Calculations on a Sb<sub>As</sub> center (site 3 of 3) in Ga<sub>7</sub>P<sub>2</sub>As<sub>5</sub> (I-4m2) (1 out of 10) with AM05 (remark: doubtful: it includes the strain energy of another functional's geometry) yield a substitutional energy of 0.66 eV.
Calculations on an Al<sub>In</sub> center (12-fold site) in In<sub>4</sub>Rh<sub>2</sub>Sc<sub>3</sub> (P-6) (1 out of 12) with optB88-vdW (remark: doubtful: it includes the strain energy of another functional's geometry) yield a substitutional energy of -0.55 eV.